First-principles data

When SnHf2Ba3O9 (space group P4/mmm) is calculated with MACE-MPA-0+D3(BJ) (machine-learned potential), the formation energy is -3.24 eV per atom. We ran SevenNet-0 (machine-learned potential) on Ga2SiO5 (space group Pnma) and found that its formation energy is -2.22 eV per atom. We ran PET-OMAD-S (machine-learned potential) on Al2Ga2NP3 (space group Pm) and found that its formation energy is -0.41 eV per atom. When BiAlO3 (space group R-3) is calculated with MACE-MPA-0+D3(BJ) (machine-learned potential) (remark: doubtful: it relaxed to a cell whose proportions differ from the given one's by over 8%), the formation energy is -2.27 eV per atom. When AlY2N3 (space group C2/m) is calculated with DFT (r2SCAN), the formation energy is -1.48 eV per atom. When MgAl2N2F2 (space group F-43m) is calculated with SCAN (remark: doubtful: it includes the strain energy of another functional's geometry), the formation energy is -1.98 eV per atom. We ran DFT (PBEsol) on PtHfSi (space group Pnma) and found that its formation energy is -1.18 eV per atom. We ran DFT (r2SCAN) on alpha-quartz SiO2 (space group P3221) and found that its formation energy is -2.94 eV per atom. As measured, SiO2 (P3221) has a formation enthalpy of -3.1471 eV/atom (alpha, 298 K).